Simulation summary

Formula & Space group & Functional & Average distance from Ta to its 4 nearest neighbors [angstrom] \\
\hline
monoclinic ZnTa$_{2}$O$_{6}$ & C2/m & r2SCAN & 1.911 \\